Calculated properties

gallium mononitride, H-Li pair (H_i–Li_Ga), overall spin moment 2 μB when the defect charge is +1, 1 μB when it is 0 / DD-r2SCAN / (+/0) defect level above the top of the valence band 0.36 eV / (+/0) defect level below the bottom of the conduction band 3.33 eV